{"formula": "KCdAs", "sg": "P4/nmm", "case": "(100) surface, 4.5 Å film", "xc": "TASK", "electron affinity [eV]": 0.4}
{"formula": "Cu2SiS3 (010) surface", "sg": "#43", "case": "5.5 Å thick", "xc": "HSE12s", "electron affinity [eV]": 5.0}
{"formula": "LiCaGaF6 (11-20) surface", "sg": "#149", "case": "5.1 Å thick", "xc": "sX-LDA", "electron affinity [eV]": 2.9}
{"formula": "ScNbCo2Sb2 (110) surface", "sg": "#31", "case": "11.3 Å thick", "xc": "SOGGA", "electron affinity [eV]": 3.8}
{"formula": "TiRuO3 (110) surface", "sg": "#11", "case": "10.8 Å thick", "xc": "DFT (PBEsol)", "electron affinity [eV]": 4.5}
{"formula": "Li2PdI6", "case": "Na on the Li site in a sheet, sublattice concentration 1/8", "xc": "r2SCAN+rVV10", "electron affinity [eV]": 5.5}
{"formula": "W3Mo2S5Se5", "sg": "#8", "case": "2D sheet, 1-layer", "xc": "HSE06+D3(BJ)", "remark": "doubtful", "electron affinity [eV]": 3.7}
{"formula": "Rb2KOCl (100) surface", "sg": "#63", "case": "8.2 Å thick", "xc": "hybrid DFT (HSE06)", "electron affinity [eV]": 1.1}